First-principles data

With DFT-r2SCAN, we obtain for Nb2FePd in P4/mmm, tetragonal a width of the hyperbolic frequency range of 0.00 eV and an average interband contribution to Im(ε) in the 800–2500 nm range of 59.
Calculations on Sc2Ni4Al3 in Cmce, orthorhombic with DFT-r2SCAN yield a width of the hyperbolic frequency range of 0.00 eV and an average interband contribution to Im(ε) in the 800–2500 nm range of 43.
With DFT-r2SCAN, we obtain for Ca2Au2Sn in C2/c a width of the hyperbolic frequency range of 0.00 eV and an average interband contribution to Im(ε) in the 800–2500 nm range of 47.
With DFT-r2SCAN, we obtain for LaTa2Ni9 in R-3m, rhombohedral a width of the hyperbolic frequency range of 0.00 eV and an average interband contribution to Im(ε) in the 800–2500 nm range of 68.
With DFT-r2SCAN, we obtain for Sc2Pd2Ga in C2/c a width of the hyperbolic frequency range of 0.00 eV and an average interband contribution to Im(ε) in the 800–2500 nm range of 46.
With DFT-r2SCAN, we obtain for AgAu4Zn15 in P4/mmm a width of the hyperbolic frequency range of 0.00 eV and an average interband contribution to Im(ε) in the 800–2500 nm range of 41.
With DFT-r2SCAN, we obtain for Ag2CuSiSe4 in I-4 a width of the hyperbolic frequency range of 0.00 eV and an average interband contribution to Im(ε) in the 800–2500 nm range of 6.5.
With DFT-r2SCAN, we obtain for SrAu4Ge3 in P4/mmm, tetragonal a width of the hyperbolic frequency range of 0.00 eV and an average interband contribution to Im(ε) in the 800–2500 nm range of 28.
Calculations on SrScZn2 in P4/mmm, tetragonal with DFT-r2SCAN yield a width of the hyperbolic frequency range of 0.36 eV and an average interband contribution to Im(ε) in the 800–2500 nm range of 26.
With DFT-r2SCAN, we obtain for YMnAl5 in P4/mmm, tetragonal a width of the hyperbolic frequency range of 0.00 eV and an average interband contribution to Im(ε) in the 800–2500 nm range of 41.
Calculations on Ca4La2As3O2 in I4/mmm with DFT-r2SCAN yield a width of the hyperbolic frequency range of 0.39 eV and an average interband contribution to Im(ε) in the 800–2500 nm range of 1.5.
Calculations on CaAgAu2Al2 in P-3m1, trigonal with DFT-r2SCAN yield a width of the hyperbolic frequency range of 0.00 eV and an average interband contribution to Im(ε) in the 800–2500 nm range of 33.
Calculations on La5InAl5 in P-6m2, hexagonal with DFT-r2SCAN yield a width of the hyperbolic frequency range of 0.00 eV and an average interband contribution to Im(ε) in the 800–2500 nm range of 41.
With DFT-r2SCAN, we obtain for YNi4ZnAl2 in R-3m, rhombohedral a width of the hyperbolic frequency range of 0.00 eV and an average interband contribution to Im(ε) in the 800–2500 nm range of 45.
With DFT-r2SCAN, we obtain for Ca3Ni4Sn2 in C2/m, monoclinic a width of the hyperbolic frequency range of 0.00 eV and an average interband contribution to Im(ε) in the 800–2500 nm range of 26.
With DFT-r2SCAN, we obtain for CaZn3Al2 in P6/mmm, hexagonal a width of the hyperbolic frequency range of 0.00 eV and an average interband contribution to Im(ε) in the 800–2500 nm range of 44.
Calculations on LaY5Te6 in C2/m, monoclinic with r2SCAN+rVV10 yield a width of the hyperbolic frequency range of 0.00 eV and an average interband contribution to Im(ε) in the 800–2500 nm range of 4.4.
With r2SCAN+rVV10, we obtain for In5Ga2Bi5 in C2/m, monoclinic a width of the hyperbolic frequency range of 0.00 eV and an average interband contribution to Im(ε) in the 800–2500 nm range of 75.
With DFT-r2SCAN, we obtain for La2IrAgZn in P21/m, monoclinic a width of the hyperbolic frequency range of 0.00 eV and an average interband contribution to Im(ε) in the 800–2500 nm range of 44.
Calculations on Ba2Pt3AuZn4 in P-4m2, tetragonal with DFT-r2SCAN yield a width of the hyperbolic frequency range of 0.00 eV and an average interband contribution to Im(ε) in the 800–2500 nm range of 38.
Calculations on InHf4Te8 in R-3m, rhombohedral with r2SCAN+rVV10 yield a width of the hyperbolic frequency range of 0.20 eV and an average interband contribution to Im(ε) in the 800–2500 nm range of 7.1.
With DFT-r2SCAN, we obtain for AuIn2Ga2 in P4/mbm a width of the hyperbolic frequency range of 0.00 eV and an average interband contribution to Im(ε) in the 800–2500 nm range of 67.
With DFT-r2SCAN, we obtain for NaPd4As3 in Imm2 a width of the hyperbolic frequency range of 0.00 eV and an average interband contribution to Im(ε) in the 800–2500 nm range of 35.
With DFT-r2SCAN, we obtain for Ba2Ir3AuSn4 in P-4m2, tetragonal a width of the hyperbolic frequency range of 0.00 eV and an average interband contribution to Im(ε) in the 800–2500 nm range of 37.